Simulation summary

With DFT-PBEsol, we obtain for Nb substituting for W (site 1 of 2) in WTiO4 (Cm) (25% Nb) a density of electronic states g(E) within roughly 0.4 eV on either side of the Fermi level of 0.267 states/eV per atom. Calculations on an In-for-Si substitution (In_Si) in fluorite-type NiSi2 (on 1 of 16 sublattice sites) with DFT-PBEsol yield a density of electronic states g(E) within roughly 0.4 eV on either side of the Fermi level of 0.288 states/eV per atom. Calculations on the neutral C vacancy (V_C) (site 1 of 2) in Si2CGe (No. 156) (cell size N_atoms = 32) with GFN1-xTB (tight binding) yield a density of electronic states g(E) within roughly 0.4 eV on either side of the Fermi level of 0.161 states/eV per atom. Calculations on NiPt5GeSi5 (No. 6) with DFT (LDA) yield a density of electronic states g(E) within roughly 0.4 eV on either side of the Fermi level of 0.236 states/eV per atom. Calculations on ordered Hf0.5Zr0.5STe (No. 6) with rev-vdW-DF2 yield a density of electronic states g(E) within roughly 0.4 eV on either side of the Fermi level of 0.293 states/eV per atom. With rSCAN, we obtain for Na substituting for Ca (next to 1 Bi, 8 Ca and 4 In) in Ca4InBi (P4mm) (1 in 16) a density of electronic states g(E) within roughly 0.4 eV on either side of the Fermi level of 0.572 states/eV per atom. Calculations on I substituting for S in SbTaS2Se2 (P-6m2) (25% I) with DFT (r2SCAN) yield a density of electronic states g(E) within roughly 0.4 eV on either side of the Fermi level of 0.519 states/eV per atom. Calculations on C substituting for N (next to 2 Ta and 4 V) in TaNbVN3 (Amm2) (6.67% C) with DFT (r2SCAN) (remark: doubtful) yield a density of electronic states g(E) within roughly 0.4 eV on either side of the Fermi level of 0.198 states/eV per atom. With DFT-PBEsol, we obtain for Zn on a lattice site (Zn_Au) in Au (No. 139) (1-in-27 doping, with +1.6% equibiaxial strain parallel to (001)) (remark: doubtful: the k-mesh, or the interpolation on it, may be too coarse) a density of electronic states g(E) within roughly 0.4 eV on either side of the Fermi level of 0.286 states/eV per atom. With RPBE, we obtain for a C-for-N substitution (C_N) (next to 2 Hf and 4 Ti) in HfTi5N6 (No. 2) (on 1 of 12 sublattice sites) a density of electronic states g(E) within roughly 0.4 eV on either side of the Fermi level of 0.393 states/eV per atom. Calculations on ordered Zr0.2Ti0.8N (No. 71) with DFT (r2SCAN) yield a density of electronic states g(E) within roughly 0.4 eV on either side of the Fermi level of 0.415 states/eV per atom. With DFT (r2SCAN), we obtain for a Bi-for-Nb substitution (Bi_Nb) (next to 2 S and 4 Se) in NbSSe (No. 6) (doped with 25% bismuth) a density of electronic states g(E) within roughly 0.4 eV on either side of the Fermi level of 0.407 states/eV per atom. Calculations on Ni3CuAl4 (No. 166) with WC yield a density of electronic states g(E) within roughly 0.4 eV on either side of the Fermi level of 0.330 states/eV per atom. With PBE+D3(BJ), we obtain for ordered HfTe0.5Se1.5 (No. 156) a density of electronic states g(E) within roughly 0.4 eV on either side of the Fermi level of 0.182 states/eV per atom. With GFN1-xTB (tight binding), we obtain for neutral O at an interstitial site (O_i) in Si11C (No. 8) (cell size N_atoms = 36) a density of electronic states g(E) within roughly 0.4 eV on either side of the Fermi level of 0.105 states/eV per atom. With DFT-PBE, we obtain for the neutral Ni vacancy (V_Ni) (site 1 of 2) in Ni3Fe (No. 139) (cell size N_atoms = 32) a density of electronic states g(E) within roughly 0.4 eV on either side of the Fermi level of 0.981 states/eV per atom, an electron spin polarization in an energy window around EF of -53.21 %, a net magnetic moment of the simulation cell (spin only) of 35.86 Bohr magnetons and a largest on-site spin moment of 2.860 Bohr magnetons. Calculations on a neutral Nb vacancy in TaNbS2Se2 (P-6m2) (24-atom cell) with DFT-PBEsol yield a density of electronic states g(E) within roughly 0.4 eV on either side of the Fermi level of 0.632 states/eV per atom. With DFT (LDA), we obtain for a Cu-for-Ni substitution (Cu_Ni) in YNi2Si2 (No. 139) (doped with 25% copper) a density of electronic states g(E) within roughly 0.4 eV on either side of the Fermi level of 0.485 states/eV per atom. Calculations on neutral B at an interstitial site (B_i) in MgPt2In3 (No. 160) (cell size N_atoms = 24) with DFT-PBE yield a density of electronic states g(E) within roughly 0.4 eV on either side of the Fermi level of 0.401 states/eV per atom. Calculations on Ti substituting for Ta in TaW2N3 (R32) (under +2% of biaxial strain in the (0001) plane, 1 in 4) with DFT-PBEsol yield a density of electronic states g(E) within roughly 0.4 eV on either side of the Fermi level of 0.442 states/eV per atom. With DFT (r2SCAN), we obtain for TiN (No. 194) a density of electronic states g(E) within roughly 0.4 eV on either side of the Fermi level of 0.356 states/eV per atom. Calculations on Hf2ZrC3 (No. 164) with DFT-PBE yield a density of electronic states g(E) within roughly 0.4 eV on either side of the Fermi level of 0.142 states/eV per atom. Calculations on a Mg-for-Ti substitution (Mg_Ti) in TiWC (No. 156) (on 1 of 9 sublattice sites) with DFT (r2SCAN) yield a density of electronic states g(E) within roughly 0.4 eV on either side of the Fermi level of 0.396 states/eV per atom. With DFT-PBEsol, we obtain for Hf4Si4P2ICl (I4mm) a density of electronic states g(E) within roughly 0.4 eV on either side of the Fermi level of 0.239 states/eV per atom and a formation energy referenced to the P4mm phases of Hf2Si2PI and Hf2Si2PCl of 25.34 meV/atom.